Task: estimate the rev-vdW-DF2 result for MgZr₂Al (I4/mmm, #139).
Answer: formation energy -0.20 eV per atom

Task: estimate the DFT (PBEsol) result for ordered ZnS₀.₅Te₀.₅ (P3m1, #156) (biaxially strained by -2.4% in the (112̄0) plane).
Answer: lowest optical phonon at the zone centre (negative if imaginary) 26.52 cm⁻¹